Computed values

| Compound | Case | Method | Remark | O 1s binding energy (referenced to the vacuum level of the adsorbate-free surface, calibrated to one measured line) [eV] | ΔE_B(O 1s) relative to the substrate line [eV] |
|---|---|---|---|---|---|
| α-cristobalite SiO2 (101) with silanol number α_OH = 4.9 nm⁻² (single silanols) | surface O atom (bonded to Si, and to Al of the adsorbate; 0.3 Å below the adsorbate-free surface's top heavy atom) beside the adsorbed product of the step O-AlMe(OiPr)* + O3 → O-AlMe(OCMe2-OOOH)* (earlier: AlMe2(OiPr) monomer binds at O-H and loses Me as CH4), coverage 0.61 per nm² | HSE06 ΔSCF on r²SCAN+rVV10 geometries | its lab check passed, but had no case like this; the product may have lower forms | 536.68 | -1.27 |